Computed values

We ran PBEsol on Niᵢ in diamond-cubic germanium (electrically neutral) (remark: the host's gap nearly or wholly closes in this functional; rough, as an atom is too loosely held to be harmonic; sensitive to a small gap between the defect's levels) and found that its smallest eigenvalue of the on-site force-constant matrix of Ni is 0.6 eV/Å², its middle eigenvalue of the on-site force-constant matrix of Ni is 5.0 eV/Å² and its Ni self-force constant along the stiffest principal axis is 5.0 eV/Å².
We ran r2SCAN on Al₀.₇₅Sc₀.₂₅N in the zinc blende structure with zinc occupying 4.17% of the cation sites and oxygen 4.17% of the anion sites (fully relaxed Al₃₄Sc₁₂Zn₂N₄₆O₂ supercell, one special quasi-random structure) (remark: not checked against measurements) and found that its E − Ewz is 95.9 meV per formula unit.
We ran ωB97M(2)//PBE0-D3(BJ) on the gas-phase reaction Si(nPr)4 → SiH(nPr)3 + propene (remark: not checked against measurements) and found that its HTS − H_reactants at 298 K, single step is 348.2 kJ/mol.
When Li and P co-doped wurtzite GaN (12.5% and 12.5% of cation sites, respectively) (fully relaxed Ga₃₆Li₆P₆N₄₈ supercell, one special quasi-random structure) is calculated with r2SCAN+rVV10, the average effective coordination number of Ga is 3.8, the mean Ga bond length is 1.930 Å, the average effective coordination number of P is 3.7, the mean P bond length is 1.678 Å, the average effective coordination number of Li is 3.6 and the mean Li bond length is 1.997 Å.
When an O atom (neighbours Zn at 1.98 Å (which has 4 O), In at 2.18 Å (6 O), In at 2.19 Å (5 O), Zn at 2.29 Å (4 O); 2.3 Å from the defect) at interstitial H (charge 0; as H on metal; nearest metals Zn at 1.7 Å, Zn at 1.8 Å, In at 3.0 Å, In at 3.1 Å and Zn at 3.2 Å) in amorphous ternary oxide containing indium and zinc in a mole ratio of 1 to 1 is calculated with LAK on r2SCAN geometries (remark: a learned potential made the glass; the structure isn't a minimum in HSE06; this form is never the stable one in HSE06), the s-projected atomic spin population (PAW sphere) is 0.004 electrons and the atomic p spin population (PAW sphere) is 0.125 electrons.
We ran r2SCAN on r2SCAN+rVV10 geometries on reacted XeF2 (split into FXe (on O) and F (on Si)) on amorphous SiO₂ with 4.1 OH groups/nm² (surface concentration Γ = 0.69 nm⁻²) (remark: one small patch, and a learned potential made the glass; the surface is metastable, as it has a lower form; other products may be lower) and found that its adsorbate-induced vacuum level shift relative to the adsorbate-free surface is 0.17 eV.
We ran HSE06 on r2SCAN+rVV10 geometries on the 180° domain wall on (010) in polar orthorhombic (Pca21) Hf0.889La0.056Ta0.056O2 (with the tetragonal pattern kept and the polar layers in register, one random arrangement of 216 sites) (remark: not checked against measurements; a layer may have turned towards the monoclinic phase) and found that its σDW is 256 mJ/m².
We ran harmonic transition-state theory on rev-vdW-DF2 on Mo(CH₂CHCH₂)* → Mo* + CH₂CHCH₂* on the Mo(111) surface (remark: this method missed its lab check on barriers) and found that its log10(kf/s⁻¹) at 200 °C is 6.8, its log10(kf/s⁻¹) at 300 °C is 7.9, its log10(kf/s⁻¹) at 400 °C is 8.7 and its log10 of the reverse rate constant in s⁻¹ at 300 °C, per site at unit coverages is 9.9.
When an isolated slab of 5 cation layers cleaved from bulk rutile SnO₂ (P42/mnm) along the (001) plane (adsorbate-free) is calculated with HSE06 on r2SCAN+rVV10 geometries (remark: not checked against measurements), the γ_surf (mean of both faces) is 2.11 J m⁻², the relative energy with respect to the bulk rutile phase (P42/mnm) is 1187.7 meV per cation and the absolute value of the vacuum-level discontinuity across the film is 0.00 eV.
When Sn on Si's site in Si2N2O in Cmc21 (charge -1, spin 1/2, about C1 symmetry, nucleus: N with 2 Si at 1.68 to 1.69 Å and 1 Sn at 2.11 Å, 2.11 Å from the atom with the most spin) is calculated with HSE06 (remark: this charge is never the stable one), the isotropic part of the nitrogen-14 hyperfine tensor is 7.03 MHz, the ¹⁴N dipolar HFCC A_dip (A∥ = A_iso + 2A_dip) is 0.67 MHz, the ¹⁴N nuclear quadrupole coupling constant is -2.20 MHz, the nuclear quadrupole coupling asymmetry η is 0.14, the Voronoi spin population of the atom is 0.013 electrons and the s-projected spin magnetization within the atom's PAW sphere is 0.002 electrons.
When Mg_In in zinc-blende indium(III) phosphide in F4̄3m is calculated with HSE06 (remark: not checked against measurements), the maximum stable charge state is 0.00 e and the lowest stable charge state is -1 e.
When Re_Si in beta-trisilicon tetranitride is calculated with DD-RSH-CAM (remark: a further charge may be stable), the maximum stable charge state is 2 e.
When the 8-formula-unit anatase TiO₂ cell containing 2 substitutional Y_Ti and 2 interstitial Li_i (lowest-energy configuration found, relaxed to zero stress, space group P1̄, parent anatase axes with a ≤ b, single domain at 0 K and constant strain) is calculated with LDA (remark: the same calculation in r2SCAN+rVV10 missed its lab check; the anatase cell is partly reconstructed), the smallest eigenvalue of the static dielectric tensor is 26.8, the middle principal value of the diagonalised static permittivity tensor is 31.2 and the largest principal component of the total (electronic + ionic) static dielectric tensor is 54.6.
We ran LAK ΔSCF on r2SCAN geometries on an O atom (of a hydroxyl; neighbours Zn at 2.04 Å (which has 4 O), Zn at 2.09 Å (5 O), In at 2.15 Å (6 O); H at 0.987 Å; 0.99 Å from the defect) at interstitial H (charge +1; as a hydroxyl; nearest metals Zn at 2.4 Å, Zn at 2.5 Å, Zn at 2.6 Å, In at 2.7 Å and Zn at 2.9 Å) in amorphous InGaZnO4 (remark: a learned potential made the glass; includes a lasting rearrangement of the glass; without the cell's charged background, about 0.2 eV higher per unit of positive charge) and found that its O 1s binding energy relative to the average for oxygen in the defect-free film is 1.57 eV.
When the etch step (*Ge)(*GeH)(*Si)Si(OH) + HF(g) + H2O(g) → (*Ge)(*GeH)SiF(OH) + *SiH + H2O(g) (HF breaking the Si-Si back bond, with H2O as the proton's relay) on Si₀.₅Ge₀.₅(100) with Si–OH and Ge–H on every dimer, alternating between the two sides of the row (scission of the 2.36 Å bond at the Si center initially coordinated by one O (1.66 Å), one Si (2.36 Å) and two Ge (2.40, 2.47 Å), 1.22 nm² cell) is calculated with HSE06-D3(BJ)//r2SCAN+rVV10 with a ωB97M-V cluster correction (remark: r2SCAN+rVV10 missed its lab check on barriers; one random arrangement of the alloy; other bonds change too), the activation barrier relative to the adsorbed reactants is 1.77 eV, the energy of the transition state with respect to the infinitely separated reactants is 0.59 eV and the ΔE‡_rev (adsorbed products → TS) is 2.15 eV.
We ran r2SCAN + Boltzmann transport with a constant relaxation time on La4As3 in I-43d (r2SCAN structure) (remark: this method missed its lab check on Hall coefficients for a constant mean free path; without dispersion, so weakly bound layers or chains may lie too far apart; the mean Hall coefficient's sign depends on the scattering that is assumed) and found that its low-field ordinary Hall constant at 295 K (positive if hole-like) is 2.72 ×10⁻¹⁰ m³/C.
When OH* on Si-terminated IrSi(011) (axis setting b < a < c) (simulation cell of 1.57 nm² in the surface plane) is calculated with rev-vdW-DF2 (remark: may be far too high, as forms that rebuild the surface were set aside), the WF at 6.4 per nm² is 5.03 eV and the q_Bader per adsorbate (average, 6.4 nm⁻²) is -0.77 e.
We ran r2SCAN+rVV10 on aminated monoclinic HfO2(001), with 3.8 bridging NH2 and 3.8 bridging OH per nm², after adsorbing 3.8 HCl per nm² (1.05 nm² cell) (remark: a rebuilt layer, which a real surface needn't reach; the starting surface has a lower form) and found that its N_broken (back bonds, per cell) is 4.
When layered hexagonal (held flat) Al0.67Sc0.33N with Y on 16.7% of the cation sites (stress-free, one quasi-random Al24Sc16Y8N48 cell) is calculated with r2SCAN (remark: not checked against measurements), the E − Ewz is 97.7 meV per formula unit.
When the reaction SiCH3* + H* → CH4* + Si* on Ni(111) is calculated with optB88-vdW//rev-vdW-DF2 (remark: the same calculation in rev-vdW-DF2 missed its lab check), the activation energy relative to the separately adsorbed reactants is 2.23 eV.
We ran HISS on Hg_C in cubic diamond (carbon) (M_tot = 1 μ_B at q = -1, M_tot = 0 μ_B at q = -2) (remark: such values missed their lab check) and found that its FWHM at 0 K of the luminescence from electron capture by a centre of charge -1 is 0.16 eV and its emission FWHM at 0 K for hole capture in charge state -2 is 0.16 eV.
We ran ωB97M-V/C-PCM//B3LYP-D4 on the H₃PO₄-promoted aqueous hydrolysis of the Si-Si bond of SiH(SiH₃)(OH)-SiH₃ (Si cluster model) (microsolvated by 3 extra waters, 1 mol/L etchant, direct reaction without forming an adduct, not the most favorable path found) (remark: this method missed its lab check) and found that its ΔG‡(25 °C, largest rise from reactants or any earlier minimum) is 119.9 kJ/mol.
We ran PBEsol on polar orthorhombic (Pca21) ZrO2 ((011) film at +2% biaxial strain) (remark: not checked against measurements) and found that its lattice parameter a is 5.362 Å, its cell parameter b is 5.054 Å and its lattice constant c is 5.087 Å.
We ran detailed balance with unit sticking on r2SCAN+rVV10//rev-vdW-DF2 on SiHCl3 adsorbed on Ni/Si-terminated NiSi(111) (remark: the same calculation in rev-vdW-DF2 missed its lab check on binding energies) and found that its base-10 logarithm of the desorption rate constant in s⁻¹ at 200 °C is 12.0, its base-10 logarithm of the desorption rate constant in s⁻¹ at 300 °C is 12.6 and its base-10 logarithm of the desorption rate constant in s⁻¹ at 400 °C is 12.9.
We ran r2SCAN with HSE06 band edges on B_Al in Al₇InN₈ in Cm (ordered alloy, Wyckoff position 4b, coordinated by 4 N at an average distance of 1.89 Å) (remark: the host's gap may be too narrow) and found that its (+/0) defect level above the top of the valence band is 0.98 eV and its (+/0) defect level below the bottom of the conduction band is 3.55 eV.
We ran detailed balance with unit sticking on rev-vdW-DF2 on cyclo[CH₂CH₂CH₂CH₂CH₂CH₂CHCH] on Al-terminated θ-CuAl₂(001) (remark: this method missed its lab check on binding energies) and found that its base-10 logarithm of the desorption rate constant in s⁻¹ at 200 °C is 5.7, its base-10 logarithm of the desorption rate constant in s⁻¹ at 300 °C is 7.9 and its base-10 logarithm of the desorption rate constant in s⁻¹ at 400 °C is 9.3.
We ran r2SCAN+rVV10 on Mo(C6H6)2 adsorbed on 4H-SiC(0001), with one OH on each top Si atom (coverage 1.02 per nm², intact) (remark: the gap nearly closes, so it's sensitive to the cell and method; an idealized termination) and found that its sum of the net atomic Bader charges over the adsorbate is 0.02 e and its vacuum level shift upon adsorption is -0.07 eV.
We ran ωB97X-D3(BJ) on gaseous HfCl2(NH3)⁻ (doublet, anion of: amminedichlorohafnium) and found that its ZPE correction is 1.069 eV, its lowest harmonic wavenumber ν̃_min is 45 cm^-1 and its highest normal-mode frequency (harmonic) is 3633 cm^-1.
We ran rev-vdW-DF2 on the band of the antisymmetric deformation of GeH3 bonded to Si (2 modes per cell) at the reacting site after the step GeH4(g) → GeH3* + H* (at the two atoms of one dimer (bare Si and bare Si)) on clean (2 × 1) Si(001) surface (lateral cell size 2.4 nm²) (remark: not checked against measurements; the product may have lower forms) and found that its infrared intensity I⊥ (per cell, field perpendicular to the surface plane) is 3.0 km/mol.
When H₃PO₄-mediated Si–N bond cleavage in the Si(NH₂)₂(OH)-NHSiH₃ cluster model of SiN_x in water (associative attack at 1 molar etchant, with 3 more water molecules included explicitly) is calculated with LC-ωPBE-D3(BJ)/SMD//B3LYP-D4 (remark: this method missed its lab check), the Gibbs free energy of the product complex relative to the separated reactants at 25 °C is -93.8 kJ/mol.
We ran a collision-limit estimate on CCSD(T)//PBE0-D3(BJ) with Lindemann falloff on the gas-phase reaction Al(CH3CH(CH2)CH3)Br2 → Al(CH3CH(CH2)CH3)Br + Br (remark: not checked against measurements) and found that its common logarithm of an upper bound to k in s⁻¹ at 300 °C, N₂ bath gas at 100 Pa is -22.0.
We ran CCSD(T)//PBE0-D3(BJ) on the gas-phase reaction AsEt3 + HF → AsEt2F + C2H6 (remark: not checked against measurements; the barrier from the reactants' complex may be much higher) and found that its enthalpy of activation at 298 K (one step, relative to separated reactants) is 214.7 kJ/mol.